Simulation summary

Calculations on ordered Sr₀.₅Ca₀.₅Au (Fm3̄m) (wavelength: 633, thickness: 10) with GGA-PBEsol yield a b* (yellowness/blueness) of -8, a C* of 18, an integrated solar absorptance A_sol of an optically flat surface of 37 %, a visible light transmission (VLT) at 10 nm film thickness of 57 %, an energy width of the hyperbolic regime of 0.00 eV and a polarization contrast in reflectance at 633 nm of 0 points.
With GGA-PBEsol, we obtain for Sr₂TaTcO₆ (Fm3̄m) (wavelength: 633, thickness: 10) a b* (yellowness/blueness) of -15, a C* of 17, an integrated solar absorptance A_sol of an optically flat surface of 68 %, a luminous transmittance T_lum at a film thickness of 10 nm of 75 % and an energy width of the hyperbolic regime of 0.00 eV.
With r²SCAN, we obtain for RhTe₃ (C2/m) (wavelength: 633, thickness: 10) a b* (yellowness/blueness) of -1, a C* of 2, an integrated solar absorptance A_sol of an optically flat surface of 47 %, a visible light transmission (VLT) at 10 nm film thickness of 19 %, an energy width of the hyperbolic regime of 0.11 eV and a polarization contrast in reflectance at 633 nm of 15 points.
Calculations on half-Heusler MgNiSb (wavelength: 555, thickness: 10) with GGA-PBEsol yield a b* (yellowness/blueness) of -28, a C* of 31, an integrated solar absorptance A_sol of an optically flat surface of 45 %, a visible light transmission (VLT) at 10 nm film thickness of 63 %, an energy width of the hyperbolic regime of 0.00 eV and a polarization contrast in reflectance at 555 nm of 0 points.
With GGA-PBEsol, we obtain for PdCu₄Ga₂ (R3̄m) (wavelength: 800, thickness: 10) a b* (yellowness/blueness) of 9, a C* of 13, an integrated solar absorptance A_sol of an optically flat surface of 26 %, a visible light transmission (VLT) at 10 nm film thickness of 46 %, an energy width of the hyperbolic regime of 0.00 eV and a polarization contrast in reflectance at 800 nm of 13 points.
With r²SCAN, we obtain for Sr₃Pd₃GeP₂ (P6̄2m) (wavelength: 633, thickness: 10) a b* (yellowness/blueness) of 5, a C* of 6, an integrated solar absorptance A_sol of an optically flat surface of 47 %, a luminous transmittance T_lum at a film thickness of 10 nm of 59 % and an energy width of the hyperbolic regime of 0.22 eV.
Calculations on LiCaGa (Pnma) (wavelength: 350, thickness: 10) with GGA-PBEsol yield a b* (yellowness/blueness) of 3, a C* of 3, an integrated solar absorptance A_sol of an optically flat surface of 31 %, a visible light transmission (VLT) at 10 nm film thickness of 37 %, an energy width of the hyperbolic regime of 0.00 eV and a polarization contrast in reflectance at 350 nm of 18 points.
Calculations on AcTe2 (P4/nmm) (wavelength: 633, thickness: 10) with r²SCAN yield a b* (yellowness/blueness) of -7, a C* of 15, an integrated solar absorptance A_sol of an optically flat surface of 53 %, a visible light transmission (VLT) at 10 nm film thickness of 78 %, an energy width of the hyperbolic regime of 1.53 eV and a polarization contrast in reflectance at 633 nm of 2 points.